DFT results

According to a mean-field microkinetic model on optB88-vdW//rev-vdW-DF2 (worse than guessing on published processes), two-step thermal ALD of Ru on Ru(0001), with a [RuCl2(CO)3]2 dose followed by a CH3CH(CH3)OH dose (doses: 10 Pa for 2 s then 100 Pa for 10 s, with 5 s purges) (remark: this model missed its lab check; the model has no sink for the precursor's carbon, so any that stays limits growth; unlimited, CVD-like growth from an endless supply of gas) has a net Ru growth per cycle (300 °C) of 0.18 atoms/nm² and a net Ru growth per cycle (400 °C) of 12 atoms/nm².